DFT results

LDA predicts that wurtzite Al0.67Sc0.33N with 4.17% Gd on the cation sublattice (cell and ions relaxed to zero stress, single Al30Sc16Gd2N48 SQS cell) (remark: the same calculation in r2SCAN+rVV10 missed its lab check) has an electromechanical coupling kt² of 27.2 %. optB88-vdW//rev-vdW-DF2 predicts that an adlayer of atomic P on Mo(110) (1.12 nm² cell) has a mean formation energy per adsorbate (0.9 per nm², against PH3(g) and H2(g)) of -2.38 eV, a mean formation energy per adsorbate (2.7 per nm², against PH3(g) and H2(g)) of -2.44 eV, a mean formation energy per adsorbate (5.3 per nm², against PH3(g) and H2(g)) of -2.15 eV, a mean formation energy per adsorbate (8.0 per nm², against PH3(g) and H2(g)) of -1.90 eV, a mean formation energy per adsorbate (10.7 per nm², against PH3(g) and H2(g)) of -1.61 eV and a mean formation energy per adsorbate (12.5 per nm², against PH3(g) and H2(g)) of -1.43 eV. RPBE//rev-vdW-DF2 predicts that the surface reaction CHC(O)CHCC(C)CC(ads) + O(ads) → CCC(C)CCHC(C)O(ads) + OH(ads) on Ru(10-11) has an activation barrier from the separately adsorbed reactants of 1.70 eV. r2SCAN with semicore states gives an O atom (bonded to 4 Zn at 1.94 to 2.17 Å) in a-In-Zn-O (cation ratio In:Zn = 1:3) (defect-free quenched configuration #3) (remark: such values missed their lab check; a learned potential made the glass) a quadrupole coupling C_Q of ¹⁷O of 2.57 MHz. HSE06 on r2SCAN+rVV10 geometries predicts that a free-standing (001) slab of monoclinic (P21/c) ZrO2 with 8 cation layers (each surface carrying 2 added H2O per 27 Å²) (remark: not checked against measurements; sensitive to the arrangement of H) has a magnitude of the difference between its faces' vacuum levels of 0.01 eV and a change in ionisation energy from the bare film (from the bulk band edge, mean of both faces) of -1.22 eV. PBE0-D3(BJ)/SMD//B3LYP-D4 with no outer waters predicts that the aqueous conversion of [Ru(HO2)2(OH)2(H2O)2] (octahedral, triplet, ligand bound by 2 O, protonated at O ×2) to [Ru(HO2)(O2)(OH)(H2O)2] (trigonal bipyramidal, singlet, ligand bound by 2 O, protonated at O) (balanced by liquid water; ligand, in any protonation state: peroxide) (remark: not checked against measurements) has a standard Gibbs energy change at 25 °C of 7.7 kJ/mol. r2SCAN gives F migration by the interstitial mechanism in Ag (Fm-3m) (path: the lowest for long-range travel) (remark: the same calculation in PBEsol missed its lab check) a lowest principal value of the saddle's elastic dipole less the ground state's orientation average (positive if it expands the crystal) of -2.7 eV, a middle principal value of the saddle's elastic dipole less the ground state's orientation average (positive if it expands the crystal) of 3.3 eV and a highest principal value of the saddle's elastic dipole less the ground state's orientation average (positive if it expands the crystal) of 3.3 eV. scalar-relativistic MP2 predicts that a neutral Si atom interacting with a neutral Ti atom in vacuum (spin-polarized (unrestricted), lowest state found) (remark: unlike r2SCAN's) has a net number of unpaired spins (0.3 Å apart) of 4, a net number of unpaired spins (0.8 Å apart) of 6, a net number of unpaired spins (1.2 Å apart) of 0.00, a net number of unpaired spins (1.3 Å apart) of 0.00 and a net number of unpaired spins (2 Å apart) of 0.00. r2SCAN+rVV10//rev-vdW-DF2 gives Ti(CH3CH(CH3)O)2N adsorbed on N/Ti-terminated TiN(100) (remark: the same calculation in rev-vdW-DF2 missed its lab check) a formation energy (against Ti(s), CH4(g), H2O(g), NH3(g) and H2(g)) of 0.12 eV. PBEsol ΔSCF on r2SCAN+rVV10 geometries predicts that a Hf atom (in C6H15HfO3; bonded to 3 O, and to 2 O of the surface) of the adsorbed product of the step O-H* + Hf(OEt)4 → O-Hf(OEt)3* + EtOH on α-cristobalite SiO2(101) with 4.9 Q³ silanols/nm² (0.61 nm⁻² coverage) (remark: not checked against measurements; the product may have lower forms; less sure for a transition metal in a compound) has a core-level Hf 4f7/2 binding-energy shift (relative to Hf bonded to 4 O in gaseous Hf(OEt)4) of 0.34 eV. r2SCAN gives substitutional Si on the Ru site at the Σ5(210)[001] symmetric tilt grain boundary of CsCl-type RuAl (with 2.51 solute atoms per square nanometre) (remark: the solute changed the boundary's structure) a shortest Si-Ru distance of 2.35 Å, a shortest Si-Al distance of 2.69 Å and an expansion normal to the boundary, relative to the clean one of -0.04 Å. r2SCAN predicts that an O atom (bonded to 2 Ga and 2 Zn at 1.83 to 2.13 Å) in a-Ga-Zn-O (cation ratio Ga:Zn = 1:2) (defect-free quenched configuration #1) (remark: such values missed their lab check; a learned potential made the glass) has a quadrupole coupling C_Q of ¹⁷O of -2.60 MHz and a field-gradient asymmetry η of 0.81.